1. breakup of surface-bound NH3 into surface-bound NH2 and H fragments on (021)-oriented, Si-terminated C49 TiSi2 (crystal axes chosen so that a < c < b): rev-vdW-DF2 (remark: not checked against measurements) energy change of the surface reaction, each species adsorbed on its own -1.04 eV
2. step in which adsorbed AlH3 and adsorbed CuCl react to give adsorbed AlH3Cl and adsorbed Cu on Al-terminated θ-CuAl2(001): RPBE//rev-vdW-DF2 (remark: this method puts whole depositions too far uphill; the surface itself rearranges) energy change of the surface reaction, each species adsorbed on its own 0.02 eV
3. P2O5-SiO2 glass with an atomic ratio Si:P of 8:1 (model composition Si32P4O74), reaction P-O + HF → P-F + H-O of one molecule with one P-O bond, scission of one 1.59 Å bond chosen for its low-energy product, with 4 O around the attacked phosphorus and 2 P subtending 132° at the leaving oxygen: r2SCAN+rVV10 (remark: this method missed its lab check on reaction energies; the glass is a bond-switching model) energy change on reaction, starting from the free gas and the gas-free glass (negative when favoured) -0.76 eV
4. borophosphosilicate glass with three B and two P to 14 Si (modelled as Si28B6P4O75), reaction P=O + H2O → P(OH)-OH of one molecule with one P=O bond, mean over 3 typical bonds: rev-vdW-DF2 on r2SCAN+rVV10 geometries (remark: the same calculation in r2SCAN+rVV10 missed its lab check on reaction energies; the glass is a bond-switching model) energy change on reaction, starting from the free gas and the gas-free glass (negative when favoured) -0.02 eV